With r2SCAN meta-GGA, we obtain for Ni₄InSn₇ intermetallic [P-43m, #215] a heat of formation of -0.15 eV atom⁻¹.
Calculations on the strontium lanthanum iodide SrLaI₅ [C2/c, #15] with GGA-PBEsol yield an average volume per atom of 37.3 Å³/atom.
With r2SCAN meta-GGA, we obtain for Pb2GeSe2Te [P3m1] (remark: without LO-TO splitting) a highest optical phonon frequency at Γ of 166 1/cm.
With GGA-PBEsol, we obtain for the cesium cadmium arsenide CsCd₄As₃ [P4/mmm, #123] (remark: without LO-TO splitting) a highest optical phonon frequency at Γ of 182 1/cm.
Calculations on Au2SrSnCl6 [R-3] with r2SCAN meta-GGA yield a directionally averaged hole effective mass (harmonic mean) of 2.463 m0 and a Γ-point frequency of the computational cell's topmost phonon branch of 237.6 1/cm.
With B3PW91, we obtain for TiSi₂C₃ [P3m1, #156] (-2% uniaxial deformation along [0001]) a computed band-gap energy of 2.50 eV.
With AM05, we obtain for WRu₂Ni intermetallic [P4/mmm, #123] an average volume per atom of 13.0 Å³/atom.
With HSE06 hybrid DFT, we obtain for MgScPtRh intermetallic [F-43m, #216] a computed band-gap energy of 0.00 eV.
Calculations on TiV₂SiC₄ [P3m1, #156] (+2.25% strain along the [0001] axis, no transverse cell relaxation) with WC yield a D(E) averaged from about 0.2 eV below to about 0.2 eV above EF of 0.563 states/eV per atom, a strain energy of 5.339 meV atom⁻¹ and a stress along the uniaxial loading direction (positive for tension) of 6.926 GPa.
With LAK, we obtain for Ca₅B₃O₉F [Cm, #8] (under 8 GPa) a computed band-gap energy of 5.23 eV.
With rVV10, we obtain for NbBSe [R-3m, #166] a heat of formation of -0.76 eV atom⁻¹.
With SevenNet-0 (machine-learned potential), we obtain for W₃Si₂Ge₄ [C2, #5] an average volume per atom of 14.8 Å³/atom.